Calculated properties

Calculations on the (0001) surface of MoSn2 in P6222 (7.4 Å film) with LDA yield a work function of 4.62 eV.

With LDA, we obtain for the (11-20) surface of CrMo3C2N2 in P-3m1 (7.1 Å film) (remark: doubtful) a work function of 4.54 eV.

Calculations on the (100) surface of Pd2GeSi in Pmn21 (5.2 Å film) with revPBE yield a work function of 4.30 eV.

Calculations on the (11-20) facet of NbScC₂ in R-3m, no. 166 (slab thickness = 4.8 Å) with PBEsol yield a work function of 3.84 eV.

Calculations on the (0 0 1) facet of MnP-type tungsten monophosphide in Pnma, no. 62 (slab thickness = 9.4 Å) with PBE yield a work function of 4.83 eV.

With LDA, we obtain for a (0001)-oriented film of technetium (≈9 Å thick, Tc → Fe substitution at the outermost Tc sites) a work function of 4.82 eV.

With r²SCAN+SOC, we obtain for a (110)-oriented film of zirconium(IV) carbide (≈8 Å thick, Zr → Hf substitution at the outermost Zr sites) a work function of 3.72 eV.

Calculations on the (100) surface of Pt2GeSi in Pmn21 (7.3 Å film) with PBEsol yield a work function of 4.86 eV.